Formula  Space group  System  Theory  Remark  Result
Ru at the Σ13 (431)[-111] symmetric tilt grain boundary in bcc Mo  -  one solute atom per 1.01 nm²  r²SCAN  only its sign was checked against measurements  Rice-Wang change in the work of separation per solute atom (negative if embrittling) (solute at its most stable site on either fracture surface) 0.04 eV; change in the work of separation per area (solute at its most stable site on either fracture surface) 0.01 J/m²
free-standing (100) film of 3 cation layers cut from body-centred tetragonal (P42/mnm) GaN  -  bare slab, Miller indices for a 5.5 × 5.5 × 3.2 Å cell  r2SCAN+rVV10  the same calculation in HSE06 missed its lab check; the k-mesh can miss a band edge  ionisation energy (from the bulk band edge, mean of both faces) 5.89 eV
amorphous InGaZnO_x (In/Ga/Zn molar ratio 2/1/2)  -  In atom (bonded to 5 O; 3.86 Å from the defect) at an O vacancy (charge +2; the missing O was bonded to 2 In, 1 Ga and 1 Zn; nearest metals Zn at 1.9 Å, Ga at 2.0 Å, In at 2.4 Å, In at 2.6 Å and Ga at 3.3 Å)  LAK on r2SCAN geometries  such values missed their lab check, which had only other elements; a learned potential made the glass  quadrupole coupling C_Q of ¹¹⁵In 252 MHz
Ru(0001)/a-SiO2/Ru(0001) (+1.1 O/nm²)  -  Ru atom (bonded to 1 O at 2.27 Å and 9 Ru at 2.58 to 2.77 Å; in the electrode's outer plane) in a stack  r2SCAN ΔSCF  atoms' shifts narrowly missed their lab check; one small model of the interface  difference of the Ru 3d binding energy from that of gaseous RuO4 (the solid's counted from the Fermi level, and the gas's from the vacuum level) -15.45 eV; core-level Ru 3d binding-energy shift (relative to the mean line inside the electrode) -0.32 eV
gaseous B(SH)⁻  -  doublet, anion of: (sulfanyl)boron  ωB97X-D3(BJ)  -  B-S distance 1.815 Å
the reaction SiH4* → SiH3* + H* on Si-terminated C54-TiSi2(111) precovered with 17.6 Ti per nm²  -  1.36 nm² cell  harmonic transition-state theory on RPBE//rev-vdW-DF2  an adsorbed state may be short-lived; it may split as it lands; the program warned about an electronic state; the saddle is mainly another motion than the bond's breaking  log10 of the forward rate constant in s⁻¹ (200 °C) 11.6; log10 of the forward rate constant in s⁻¹ (300 °C) 11.7; log10 of the forward rate constant in s⁻¹ (400 °C) 11.7
tetragonal GeSi3  #115  Li at an interstitial site (Li(i)), ordered structure, atoms exchanged with the bulk elements  HSE  a lower state may be missing; not checked against measurements  formation energy with Fermi level in mid gap -0.08 eV; most stable charge with Fermi level in mid gap 1 e; formation energy with Fermi level at valence band top (charge +1) -0.55 eV
cubic silicon (Si)  #227  cleavage through a sheet of interstitial N in the (111) plane, 1.95 N atoms/nm² (1 per 4 primitive surface cells), charge-neutral supercell, cleaved between atomic layers 2.36 Å apart  PBEsol on rescaled r2SCAN geometries  not checked against measurements; may be of another magnetic state; may depend on the slab's thickness; less certain, as the guest may lift the face's reconstruction  change in the relaxed work of separation per N atom (its segregation energy from the crystal to the new surface, negative if it embrittles) -1.19 eV; relative change in the relaxed work of separation (from the pure crystal's) -13.1 %; relaxed work of separation (both faces together) 2.46 J/m²
reaction H2* → 2 H* on Si-terminated HfSi(210) (axes b < c < a)  -  -  optB88-vdW//rev-vdW-DF2  not checked against measurements  reaction energy (each species adsorbed separately) -0.05 eV
an isolated pair of neutral Zn and Sb atoms  -  lowest electronic state found, head-on collision, by centre-of-mass energy  scalar-relativistic LDA  not checked against measurements  distance of closest approach (at 1000 eV) 0.634 Å; distance of closest approach (at 3000 eV) 0.4566 Å
the reaction Ta(CH3O)3* → Ta(CH3O)2* + CH3O* on N-terminated ε-TaN(10-11)  -  -  rev-vdW-DF2  this method missed its lab check  activation barrier from the adsorbed reactant 0.55 eV
monoclinic gallium oxide  -  Mg substitutional on Ga (Mg(Ga)), charge +1, spin 1, on the Ga site with 6 O at a mean 2.00 Å, about C1 symmetry, nucleus: Ga with 4 O at 1.81 to 1.90 Å, 3.34 Å from the atom with the most spin  PBEsol on HSE06 geometries  the sign means little, as η is near 1  quadrupole coupling eQVzz/h of ⁶⁹Ga -25.0 MHz
orthorhombic NaHg  #63  r²SCAN geometry, c < a < b setting  r2SCAN+SOC + Boltzmann transport with a constant mean free path  the same calculation in r2SCAN missed its lab check; so anisotropic that a polycrystal's value can lie far from the mean  ordinary weak-field Hall coefficient at 295 K (negative if electron-like) (field along a) 0.082 ×10⁻¹⁰ m³/C; ordinary weak-field Hall coefficient at 295 K (negative if electron-like) (field along b) -0.770 ×10⁻¹⁰ m³/C; ordinary weak-field Hall coefficient at 295 K (negative if electron-like) (field along c) -6.22 ×10⁻¹⁰ m³/C; ordinary weak-field Hall coefficient at 295 K (negative if electron-like) (averaged over directions) -2.30 ×10⁻¹⁰ m³/C
interstitial hydrogen near the interface between amorphous HfO2 and the underlying amorphous InGaZnO4  -  z = 1.0 Å into a-InGaZnO4 (z = 0 at interface 2), nearest bonded atoms 1 O at q = +1, 1 Hf and 2 Zn at q = -1  HSE  one site in one model; shallow levels aren't counted  stable charge across the gap of amorphous InGaZnO4 1 e
gaseous ReO(NMe2)  -  name: (dimethylamido)oxorhenium  r2SCAN-D4//ωB97X-D3(BJ)  the singlet is spin-contaminated, so the true gap is probably about twice this  electronic energy of the singlet relative to the triplet 0.13 eV
dehydrated amorphous SiO2 surface exposing strained silicon atoms and bearing 1.4 free OH groups per square nanometer  -  C atom (bonded to 2 H, N and C; one of 4 alike) of intact adsorbed Hf(NEtMe)4, surface coverage 0.69 nm⁻²  r2SCAN ΔSCF on r2SCAN+rVV10 geometries  its lab check passed, but had no case like this; one small patch, and a learned potential made the glass; the surface is metastable, as it has a lower form; at best metastable, as a reacted form is lower  core-level C 1s binding energy (from the vacuum level of the adsorbate-free surface, calibrated to one measured line) 291.01 eV
amorphous InGaZnO4 (cooled at 270 K/ps)  -  nearest metal to an H on metal at an O vacancy holding one H (charge +1)  LAK ΔSCF on r2SCAN geometries  not checked against measurements; a learned potential made the glass; without the cell's charged background, about 0.2 eV higher per unit of positive charge; some sites include a lasting rearrangement of the glass  core-level Ga 2p binding-energy shift (relative to its element's mean in the defect-free film, mean over 14 sites where that is Ga) 0.03 eV; core-level Ga 2p binding-energy shift (relative to its element's mean in the defect-free film, lowest of 14 sites where that is Ga) -0.79 eV; core-level Ga 2p binding-energy shift (relative to its element's mean in the defect-free film, highest of 14 sites where that is Ga) 0.70 eV; core-level Ga 2p binding-energy shift (relative to its element's mean in the defect-free film, mean over the 9 sites where it's bonded to 3 O and 1 H) -0.08 eV; core-level Ga 2p binding-energy shift (relative to its element's mean in the defect-free film, mean over the 4 sites where it's bonded to 4 O and 1 H) 0.32 eV; core-level Zn 2p binding-energy shift (relative to its element's mean in the defect-free film, mean over 8 sites where that is Zn) 0.23 eV
glassy TiO2  -  reaction Ti-O + HF → Ti-F + H-O of one molecule with one Ti-O bond, attack on Ti bonded to 6 O, cleaving one typical 2.17 Å bond to O that links 3 Ti, at 102° and 112° to that bond  r2SCAN+rVV10  this method missed its lab check on reaction energies; a learned potential made the glass; other bonds change too; the search is unsure in glasses with a metal; the molecule splits at another bond first; the attacked bond doesn't fully break  reaction energy (from the free gas and the empty glass, negative if favourable) 0.02 eV
amorphous InGaO_x (In/Ga = 1/5)  -  O atom (of a hydroxyl; neighbours Ga at 1.89 Å (which has 4 O), Ga at 2.00 Å (5 O); H at 0.967 Å; 0.97 Å from the defect) at interstitial H (charge +1; as a hydroxyl; nearest metals Ga at 2.5 Å, Ga at 2.5 Å, Ga at 2.7 Å, Ga at 2.8 Å and Ga at 3.1 Å)  HSE06 ΔSCF on r2SCAN geometries  a learned potential made the glass; without the cell's charged background, about 0.2 eV higher per unit of positive charge  core-level O 1s binding-energy shift (relative to its element's mean in the defect-free film) 1.73 eV
gas-phase reaction RuF5 → RuF4 + F  -  -  ωB97M(2)//PBE0-D3(BJ)  not checked against measurements  bond dissociation enthalpy at 298 K 257.2 kJ/mol
amorphous InGaZnO_x (In/Ga/Zn molar ratio 2/1/1)  -  O atom (bonded to 2 In, 1 Ga and 1 Zn; 4.00 Å from the defect) at an O vacancy (charge +2; the missing O was bonded to 2 In and 1 Ga; nearest metals In at 2.2 Å, Ga at 2.7 Å, Zn at 2.7 Å, In at 2.7 Å and Zn at 3.0 Å)  r²SCAN  such values missed their lab check; a learned potential made the glass  quadrupole coupling C_Q of ¹⁷O 2.98 MHz; field-gradient asymmetry η 0.47
hydrogen–phosphorus neutral-atom pair in isolation  -  classical trajectories on the repulsive branch of the lowest potential curve found, at the stated c.m. energy  scalar-relativistic r2SCAN  not checked against measurements  momentum-transfer cross section (at 100 eV) 0.729 Å²; momentum-transfer cross section (at 300 eV) 0.268 Å²; momentum-transfer cross section (at 1000 eV) 0.0736 Å²; momentum-transfer cross section (at 3000 eV) 0.0186 Å²
rhombohedral Ni3AuSi6  #166  structure optimized with r2SCAN  r2SCAN + Boltzmann transport with a constant mean free path  this method missed its lab check; so anisotropic that a polycrystal's value can lie far from the mean  ordinary weak-field Hall coefficient at 295 K (negative if electron-like) (field along a) 2.24 ×10⁻¹⁰ m³/C; ordinary weak-field Hall coefficient at 295 K (negative if electron-like) (field along c) 2.27 ×10⁻¹⁰ m³/C; ordinary weak-field Hall coefficient at 295 K (negative if electron-like) (averaged over directions) 2.25 ×10⁻¹⁰ m³/C
bare (0001)-oriented ruthenium surface  -  N atom (bonded to N, and to 3 Ru of the surface) of intact adsorbed N2O, surface coverage 0.99 nm⁻²  PBEsol ΔSCF on r2SCAN+rVV10 geometries  not checked against measurements; at best metastable, as a reacted form is lower  core-level N 1s binding-energy shift (relative to N bonded to N in gaseous N2O, after adding the adsorbate-free surface's work function) -4.87 eV
α-GeSe  Pnma  interstitial C  G₀W₀@r2SCAN + r2SCAN+rVV10 relaxation energies  a lower state may be missing; not converged with the cell's size; a charge may not be stable; not checked against measurements  transition level above valence band (+1/0) 0.40 eV
amorphous InGaZnO_x (In/Ga/Zn molar ratio 1/4/1)  -  O atom (bonded to 1 In, 1 Ga and 2 Zn; 3.78 Å from the defect) at an O vacancy holding two H (charge +2; as one H on metal and a hydroxyl; the missing O was bonded to 3 Ga; nearest metals Ga at 1.8 Å, Ga at 2.4 Å, Ga at 2.8 Å, Ga at 2.9 Å and Ga at 3.1 Å)  r²SCAN  not checked against measurements; a learned potential made the glass; without the cell's charged background, about 0.2 eV higher per unit of positive charge; with the core hole its sign may differ  initial-state O 1s binding-energy shift (relative to its element's mean in the defect-free film) 0.61 eV; initial-state O 1s binding-energy shift (relative to the same atom without the defect) -0.01 eV
gaseous Rh(OH)2⁺  -  singlet, cation of: dihydroxorhodium  ωB97M-V//ωB97X-D3(BJ)  a ground state's spin is unsure  electronic energy of the triplet relative to the singlet 0.10 eV; electronic energy of the quintet relative to the singlet 0.48 eV
gaseous PtCl⁺  -  triplet, cation of: platinum monochloride  PBE0-D3(BJ)//ωB97X-D3(BJ)  the singlet is spin-contaminated, so the true gap is probably about twice this  electronic energy of the singlet relative to the triplet 0.13 eV
gaseous RhMe2  -  name: dimethylrhodium  B2GP-PLYP-D3(BJ)//ωB97X-D3(BJ)  not checked against measurements; a ground state's spin is unsure  adiabatic ionization energy 7.97 eV
gaseous WCl5(NHtBu)  -  -  PBE0-D3(BJ)  -  shortest W-Cl distance (centre to ligand) 2.278 Å; longest W-Cl distance (centre to ligand) 2.309 Å; W-N distance (centre to ligand) 1.925 Å; intrinsic atomic orbital charge on the central W 1.41 e; Bader charge on the central W 2.64 e
gaseous N,N'-di-tert-butylacetamidine (HtBu-amd)  -  C atom (bonded to 3 H and C; C-C 1.53 Å; the 2nd highest in binding energy of 3 such; one of 3 alike), molecule in vacuo  r2SCAN ΔSCF on r2SCAN+rVV10 geometries  -  core-level C 1s binding energy (from the vacuum level, calibrated to one measured line) 289.90 eV; core-level C 1s binding-energy shift (relative to C bonded to 4 H in gaseous CH4) -0.94 eV; initial-state part of the C 1s shift (relative to C bonded to 4 H in gaseous CH4) 0.00 eV; final-state (screening) part of the C 1s shift (relative to C bonded to 4 H in gaseous CH4) -0.94 eV
gaseous MoCl3I  -  name: trichloroiodomolybdenum  ωB97M-V//ωB97X-D3(BJ)  not checked against measurements; probably a little low, as the bonds to iodine come out too short  vertical electron affinity 2.23 eV; anion vertical detachment energy 3.64 eV